Simulation summary

Compound, Space group, Method, Zero-frequency electronic refractive index, Electronic contribution to the dielectric constant, Refractive index n (λ = 589 nm), Δn (long-wavelength limit), Optical anisotropy Δn (589 nm), Abbe coefficient
Cr2O8RbSc, P-3m1, r2SCAN shifted to the HSE06 gap, 1.95, 3.80, 2.03, 0.017, 0.009, 15